First-principles data

Q: What does r2SCAN give for Na3B5O9·H2O (Pca21)?
A: The density-of-states mass of conduction electrons is 0.59 m_0, the conduction band effective density of states Nc at room temperature is 1.1e+19 cm⁻³, the spacing of the two lowest CBs is 0.93 eV, the mh is 3.1 m_0, the effective hole mass for density of states calculations is 4.5 m_0 and the effective valence band density of states (300 K) is 2.4e+20 cm⁻³.

Q: What does r²SCAN+rVV10 give for TlNa2AsCl6 (R3)?
A: The density-of-states mass of conduction electrons is 7.6 m_0, the conduction band effective density of states Nc at room temperature is 5.2e+20 cm⁻³, the spacing of the two lowest CBs is 0.00 eV, the mh is 0.94 m_0, the effective hole mass for density of states calculations is 0.90 m_0 and the effective valence band density of states (300 K) is 2.1e+19 cm⁻³.

Task: estimate the r²SCAN+rVV10 result for Ba2MgHfS5 (Cmc21).
Answer: density-of-states mass of conduction electrons 0.82 m_0, conduction band effective density of states Nc at room temperature 1.9e+19 cm⁻³, spacing of the two lowest CBs 0.26 eV, mh 1.6 m_0, effective hole mass for density of states calculations 1.6 m_0 and effective valence band density of states (300 K) 5.1e+19 cm⁻³

Task: estimate the r2SCAN result for KAsBrF3 (P-1).
Answer: density-of-states mass of conduction electrons 2.5 m_0, conduction band effective density of states Nc at room temperature 1e+20 cm⁻³, spacing of the two lowest CBs 0.09 eV, mh 6.3 m_0, effective hole mass for density of states calculations 8.1 m_0 and effective valence band density of states (300 K) 5.8e+20 cm⁻³

Q: What does r²SCAN+rVV10 give for RbMgScSe3 (P21/m)?
A: The density-of-states mass of conduction electrons is 1.6 m_0, the conduction band effective density of states Nc at room temperature is 5.2e+19 cm⁻³, the spacing of the two lowest CBs is 0.28 eV, the mh is 1.0 m_0, the effective hole mass for density of states calculations is 1.1 m_0 and the effective valence band density of states (300 K) is 3.1e+19 cm⁻³.

Task: estimate the r²SCAN+rVV10 result for NpCs2Br4Cl2 (C2/m).
Answer: density-of-states mass of conduction electrons 13 m_0, conduction band effective density of states Nc at room temperature 1.1e+21 cm⁻³, separation between the lowest conduction band and the next one of the same spin 0.00 eV, mh 36 m_0, effective hole mass for density of states calculations 17 m_0 and effective valence band density of states (300 K) 1.8e+21 cm⁻³

Task: estimate the r2SCAN result for CuZnSnO4 (Imma).
Answer: density-of-states mass of conduction electrons 0.66 m_0, conduction band effective density of states Nc at room temperature 1.4e+19 cm⁻³, separation between the lowest conduction band and the next one of the same spin 0.10 eV, mh 4.4 m_0, effective hole mass for density of states calculations 5.7 m_0 and effective valence band density of states (300 K) 3.4e+20 cm⁻³

Q: What does r²SCAN+U give for FePaP2O8 (P-1)?
A: The density-of-states mass of conduction electrons is 30 m_0, the conduction band effective density of states Nc at room temperature is 4e+21 cm⁻³, the separation between the lowest conduction band and the next one of the same spin is 0.32 eV, the effective hole mass for density of states calculations is 29 m_0, the effective valence band density of states (300 K) is 3.8e+21 cm⁻³ and the splitting between the top valence band and the next same-spin band is 0.82 eV.

Q: What does r2SCAN give for SrMg3GeN4 (I41/a)?
A: The density-of-states mass of conduction electrons is 0.26 m_0, the conduction band effective density of states Nc at room temperature is 3.4e+18 cm⁻³, the spacing of the two lowest CBs is 0.66 eV, the mh is 2.8 m_0, the effective hole mass for density of states calculations is 4.4 m_0 and the effective valence band density of states (300 K) is 2.3e+20 cm⁻³.

Q: What does r²SCAN+U give for CaCoAs2O7 (P21/c)?
A: The density-of-states mass of conduction electrons is 0.48 m_0, the conduction band effective density of states Nc at room temperature is 8.4e+18 cm⁻³, the separation between the lowest conduction band and the next one of the same spin is 0.49 eV, the mh is 17 m_0, the effective hole mass for density of states calculations is 12 m_0 and the effective valence band density of states (300 K) is 1.1e+21 cm⁻³.

Task: estimate the r²SCAN+rVV10 result for RbPH2Cl8 (P-1).
Answer: density-of-states mass of conduction electrons 3.0 m_0, conduction band effective density of states Nc at room temperature 1.3e+20 cm⁻³, spacing of the two lowest CBs 3.32 eV, mh 6.4 m_0, effective hole mass for density of states calculations 8.3 m_0 and effective valence band density of states (300 K) 6e+20 cm⁻³

Task: estimate the r²SCAN+U result for Mn2LiKF6 (R3).
Answer: density-of-states mass of conduction electrons 0.41 m_0, conduction band effective density of states Nc at room temperature 6.6e+18 cm⁻³, separation between the lowest conduction band and the next one of the same spin 1.51 eV, E_CBM(opposite spin) − E_CBM 0.04 eV, mh 50 m_0 and effective hole mass for density of states calculations 22 m_0

Task: estimate the r2SCAN result for NpLi3S3 (R-3).
Answer: density-of-states mass of conduction electrons 9.9 m_0, conduction band effective density of states Nc at room temperature 7.8e+20 cm⁻³, separation between the lowest conduction band and the next one of the same spin 0.00 eV, mh 7.9 m_0, effective hole mass for density of states calculations 6.6 m_0 and effective valence band density of states (300 K) 4.3e+20 cm⁻³

Task: estimate the r²SCAN+U result for Mo3Fe2O8 (Cmc21).
Answer: density-of-states mass of conduction electrons 14 m_0, conduction band effective density of states Nc at room temperature 1.3e+21 cm⁻³, separation between the lowest conduction band and the next one of the same spin 0.03 eV, mh 18 m_0, effective hole mass for density of states calculations 14 m_0 and effective valence band density of states (300 K) 1.4e+21 cm⁻³

Task: estimate the r²SCAN+rVV10 result for C8H8I2 (P21/c).
Answer: density-of-states mass of conduction electrons 1.3 m_0, conduction band effective density of states Nc at room temperature 3.7e+19 cm⁻³, spacing of the two lowest CBs 0.26 eV, mh 4.7 m_0, effective hole mass for density of states calculations 8.5 m_0 and effective valence band density of states (300 K) 6.2e+20 cm⁻³

Task: estimate the r2SCAN result for LaPaN2Te (I4mm).
Answer: density-of-states mass of conduction electrons 1.9 m_0, conduction band effective density of states Nc at room temperature 6.6e+19 cm⁻³, spacing of the two lowest CBs 0.15 eV, mh 0.50 m_0, effective hole mass for density of states calculations 2.7 m_0 and effective valence band density of states (300 K) 1.1e+20 cm⁻³

Task: estimate the r²SCAN+U result for Tl2HgUBr6 (P1).
Answer: density-of-states mass of conduction electrons 12 m_0, conduction band effective density of states Nc at room temperature 1e+21 cm⁻³, separation between the lowest conduction band and the next one of the same spin 0.00 eV, E_CBM(opposite spin) − E_CBM 0.97 eV, mh 3.9 m_0 and effective hole mass for density of states calculations 3.8 m_0

Q: What does r²SCAN+U give for AlVMoO6 (P42nm)?
A: The density-of-states mass of conduction electrons is 8.8 m_0, the conduction band effective density of states Nc at room temperature is 6.6e+20 cm⁻³, the separation between the lowest conduction band and the next one of the same spin is 0.01 eV, the mh is 9.7 m_0, the effective hole mass for density of states calculations is 15 m_0 and the effective valence band density of states (300 K) is 1.5e+21 cm⁻³.

Q: What does r2SCAN give for Ca2BN2Cl (Pnma)?
A: The density-of-states mass of conduction electrons is 0.46 m_0, the conduction band effective density of states Nc at room temperature is 7.8e+18 cm⁻³, the spacing of the two lowest CBs is 0.33 eV, the mh is 3.1 m_0, the effective hole mass for density of states calculations is 5.9 m_0 and the effective valence band density of states (300 K) is 3.6e+20 cm⁻³.

Task: estimate the r2SCAN result for Na2SnTeO6 (P21/c).
Answer: density-of-states mass of conduction electrons 0.49 m_0, conduction band effective density of states Nc at room temperature 8.6e+18 cm⁻³, spacing of the two lowest CBs 2.43 eV, mh 4.5 m_0, effective hole mass for density of states calculations 7.2 m_0 and effective valence band density of states (300 K) 4.8e+20 cm⁻³

Q: What does r²SCAN+rVV10 give for NpBi2Cs3Se6 (C2/m)?
A: The density-of-states mass of conduction electrons is 0.89 m_0, the conduction band effective density of states Nc at room temperature is 2.1e+19 cm⁻³, the separation between the lowest conduction band and the next one of the same spin is 0.41 eV, the effective hole mass for density of states calculations is 13 m_0, the effective valence band density of states (300 K) is 1.2e+21 cm⁻³ and the splitting between the top valence band and the next same-spin band is 0.11 eV.

Task: estimate the r²SCAN+rVV10 result for PtS2 (R-3m).
Answer: density-of-states mass of conduction electrons 2.4 m_0, conduction band effective density of states Nc at room temperature 9.2e+19 cm⁻³, spacing of the two lowest CBs 0.55 eV, mh 1.4 m_0, effective hole mass for density of states calculations 6.3 m_0 and effective valence band density of states (300 K) 3.9e+20 cm⁻³

Task: estimate the r²SCAN+rVV10 result for NbP2NCl12 (C2/c).
Answer: density-of-states mass of conduction electrons 8.1 m_0, conduction band effective density of states Nc at room temperature 5.8e+20 cm⁻³, spacing of the two lowest CBs 0.00 eV, mh 14 m_0, effective hole mass for density of states calculations 13 m_0 and effective valence band density of states (300 K) 1.2e+21 cm⁻³

Task: estimate the r²SCAN+U result for In3MnNa3O8 (R-3m).
Answer: density-of-states mass of conduction electrons 1.8 m_0, conduction band effective density of states Nc at room temperature 6.1e+19 cm⁻³, separation between the lowest conduction band and the next one of the same spin 0.27 eV, mh 3.8 m_0, effective hole mass for density of states calculations 8.1 m_0 and effective valence band density of states (300 K) 5.8e+20 cm⁻³

Task: estimate the r2SCAN result for BiGaPd2Zr2 (I-42d).
Answer: density-of-states mass of conduction electrons 0.88 m_0, conduction band effective density of states Nc at room temperature 2.1e+19 cm⁻³, spacing of the two lowest CBs 0.00 eV, mh 0.94 m_0, effective hole mass for density of states calculations 2.7 m_0 and effective valence band density of states (300 K) 1.1e+20 cm⁻³

Task: estimate the r²SCAN+rVV10 result for PtC2N2H8Cl2 (P-1).
Answer: density-of-states mass of conduction electrons 4.7 m_0, conduction band effective density of states Nc at room temperature 2.6e+20 cm⁻³, spacing of the two lowest CBs 0.14 eV, mh 0.83 m_0, effective hole mass for density of states calculations 6.0 m_0 and effective valence band density of states (300 K) 3.7e+20 cm⁻³

Q: What does r2SCAN give for AlZnIrZr (F-43m)?
A: The density-of-states mass of conduction electrons is 1.8 m_0, the conduction band effective density of states Nc at room temperature is 6.2e+19 cm⁻³, the spacing of the two lowest CBs is 1.12 eV, the mh is 0.67 m_0, the effective hole mass for density of states calculations is 3.3 m_0 and the effective valence band density of states (300 K) is 1.5e+20 cm⁻³.

Q: What does r²SCAN+rVV10 give for AlYSr2Te5 (Cmc21)?
A: The density-of-states mass of conduction electrons is 0.59 m_0, the conduction band effective density of states Nc at room temperature is 1.1e+19 cm⁻³, the spacing of the two lowest CBs is 0.08 eV, the mh is 0.76 m_0, the effective hole mass for density of states calculations is 1.0 m_0 and the effective valence band density of states (300 K) is 2.7e+19 cm⁻³.

Task: estimate the r²SCAN+rVV10 result for SrCeP2 (R-3m).
Answer: density-of-states mass of conduction electrons 21 m_0, conduction band effective density of states Nc at room temperature 2.3e+21 cm⁻³, spacing of the two lowest CBs 0.06 eV, mh 1.3 m_0, effective hole mass for density of states calculations 2.2 m_0 and effective valence band density of states (300 K) 8.1e+19 cm⁻³

Task: estimate the r²SCAN+U result for Cu3Cr4P6O24 (P-1).
Answer: density-of-states mass of conduction electrons 14 m_0, conduction band effective density of states Nc at room temperature 1.3e+21 cm⁻³, separation between the lowest conduction band and the next one of the same spin 0.09 eV, mh 33 m_0, effective hole mass for density of states calculations 13 m_0 and effective valence band density of states (300 K) 1.1e+21 cm⁻³

Q: What does r2SCAN give for NbAcBa2O6 (R-3)?
A: The density-of-states mass of conduction electrons is 2.6 m_0, the conduction band effective density of states Nc at room temperature is 1.1e+20 cm⁻³, the spacing of the two lowest CBs is 0.18 eV, the mh is 2.2 m_0, the effective hole mass for density of states calculations is 10 m_0 and the effective valence band density of states (300 K) is 8.2e+20 cm⁻³.

Task: estimate the r2SCAN result for TaNbPt2Ga2 (Pm).
Answer: density-of-states mass of conduction electrons 0.32 m_0, conduction band effective density of states Nc at room temperature 4.5e+18 cm⁻³, spacing of the two lowest CBs 0.06 eV, mh 0.38 m_0, effective hole mass for density of states calculations 2.1 m_0 and effective valence band density of states (300 K) 7.4e+19 cm⁻³